First-principles data

Compound & Space group & System & Method & Single-grain lattice thermal conductivity κl (a axis, 100 nm grain) [W/(m K)] & Lattice thermal conductivity along the b axis within a single 100 nm grain [W/(m K)] & c-axis lattice thermal conductivity of a single 100 nm grain [W/(m K)] \\
\hline
Ag₂SiTe₃ & Cmc2₁, #36 & temp. 300 K & r²SCAN+rVV10 & 0.38 & 0.41 & 0.42 \\